Crystal & Symmetry & Functional & p-type limit of EF − EV [eV] \\
\hline
Sc₂Se₃O₁₀ & P2₁/c & r2SCAN with HSE06 band edges & 0.92 \\